We ran r2SCAN+rVV10 on rescaled r2SCAN geometries on interstitial Br in HfN (Fm-3m) (Br takes a site of N and pushes that atom out, under 1 bar of Br2, if no compound forms) (remark: not checked against measurements; the small cell strains the interstitial, raising its energy) and found that its log₁₀ solubility of Br (Br/host atomic ratio) at 100 °C is -139.9, its log₁₀ solubility of Br (Br/host atomic ratio) at 400 °C is -79.6 and its log₁₀ solubility of Br (Br/host atomic ratio) at 800 °C is -51.6.
We ran r2SCAN on Br trapped at a vacancy in Pt (Fm-3m) (vacancies in equilibrium, under 1 bar each of HBr and H2, if no compound forms) (remark: not checked against measurements; run without spin, though r2SCAN would give the crystal moments) and found that its log₁₀ solubility of Br (Br/host atomic ratio) at 100 °C is -49.9, its log₁₀ solubility of Br (Br/host atomic ratio) at 400 °C is -29.3 and its log₁₀ solubility of Br (Br/host atomic ratio) at 800 °C is -19.6.
We ran r2SCAN+rVV10 on rescaled r2SCAN geometries on Br at an interstitial site (Br$_{\mathrm{i}}$) in Ti$_5$Si$_3$ (P6$_3$/mcm) (HBr and H$_2$ partial pressures of 1 bar each, compound formation neglected) (remark: not checked against measurements) and found that its log₁₀ solubility of Br (Br/host atomic ratio) at 100 °C is -7.6, its log₁₀ solubility of Br (Br/host atomic ratio) at 400 °C is -7.1 and its log₁₀ solubility of Br (Br/host atomic ratio) at 800 °C is -6.7.
We ran r2SCAN on interstitial Br in VSi2 (P6222) (Br takes a site of Si and pushes that atom out, under 1 bar each of HBr and H2, if no compound forms) (remark: not checked against measurements; the lowest interstitial has a host atom off its site, which may take a high barrier to reach; in the undisturbed crystal it would dissolve less, bind to vacancies much more strongly and perhaps move faster) and found that its log₁₀ solubility of Br (Br/host atomic ratio) at 100 °C is -121.1, its log₁₀ solubility of Br (Br/host atomic ratio) at 400 °C is -69.4 and its log₁₀ solubility of Br (Br/host atomic ratio) at 800 °C is -45.4.